compound, case, theory, remark, result
In-doped wurtzite AlN with In on 33.3% of cation sites, "(0001) film with ε_xx = ε_yy = +1% in the film plane, one Al32In16N48 SQS supercell, all dipoles reversed together via the layered hexagonal structure", PBEsol, not checked against measurements, polarization switching barrier 429.2 meV per formula unit; E_reversed − E_initial (dopants fixed in place) -0.2 meV per formula unit; half of the polarisation reversal 2P_s along the c-axis 121.0 μC/cm2
"HfO2 in the polar orthorhombic Pca2_1 structure with Al replacing 12.5% and Ce replacing 6.25% of the cations, charge-balanced by vacancies on 3.12% of the O sites", "stress-free cell, one SQS of composition Hf26Al4Ce2O62, uniform +P to -P reversal, polar ↔ spacer layers", LDA, not checked against measurements, polarization switching barrier 29.2 meV per formula unit; E_reversed − E_initial (dopants fixed in place) 11.7 meV per formula unit; half of the polarisation reversal 2P_s along the c-axis 41.3 μC/cm2
Sc-doped wurtzite GaN with Sc on 41.7% of cation sites, "(0001) thin film, +2% epitaxial strain, one Ga28Sc20N48 SQS supercell, lowest unconstrained path found for ferroelectric switching of 48 f.u.", LDA, not checked against measurements, polarization switching barrier 56.7 meV per formula unit
"magnesium-doped ZrO2 in the polar Pca2_1 phase, Mg on 3.12% of cation sites with compensating V_O on 1.56% of O sites", "(111) thin film, -3% epitaxial strain, one Zr31MgO63 SQS supercell, lowest unconstrained path found for ferroelectric switching of 32 f.u.", LDA, not checked against measurements; the path passes a structure below both polar states, polarization switching barrier 19.8 meV per formula unit